Calculated properties

When [VO(C4H4O6)(H2O)3](aq) (distorted octahedral, doublet, ligand bound by 1 alcohol O and 1 carboxyl O, protonated at alcohol O and carboxyl O; ligand, in any protonation state: L-tartrate) is calculated with ωB97M-V/SMD//B3LYP-D4 with no outer waters, the IAO net charge q(V) is 1.41 e, the ligand IAO charge, L-tartrate is -1.22 e, the IAO atomic charge of the oxido ligand is -0.57 e, the average IAO charge per water ligand is 0.13 e, the highest IAO charge on any H atom is 0.444 e and the V spin population is 1.12.
We ran ωB97M-V/SMD//B3LYP-D4 with no outer waters on the dication [V(H3SiO4)(H2O)5]²⁺ in water (octahedral, triplet, ligand bound by 1 O, protonated at O ×3; ligand, in any protonation state: silicate) and found that its IAO net charge q(V) is 1.52 e, its IAO charge on the H3SiO4 ligand is -0.42 e, its average IAO charge per water ligand is 0.18 e, its highest IAO charge on any H atom is 0.451 e and its V spin population is 1.97.